Computed values

[ωB97M-V/SMD//B3LYP-D4 with no outer waters] [CoCl₃(OH)(H₂O)₂]⁻ in aqueous solution, octahedral, spin multiplicity 1 (remark: a closed shell was kept, though an open one is lower): lowest Wiberg bond order from Co to Cl = 0.37, highest Wiberg bond order from Co to Cl = 0.52, Wiberg bond order from Co to hydroxide = 0.51, lowest Wiberg bond order from Co to water = 0.25, highest Wiberg bond order from Co to water = 0.26
[ωB97M-V/SMD//B3LYP-D4 with no outer waters] [CoCl₂(OH)(H₂O)₂]⁻ in aqueous solution, trigonal bipyramidal, quartet: lowest Wiberg bond order from Co to Cl = 0.29, highest Wiberg bond order from Co to Cl = 0.30, Wiberg bond order from Co to hydroxide = 0.37, lowest Wiberg bond order from Co to water = 0.08, highest Wiberg bond order from Co to water = 0.14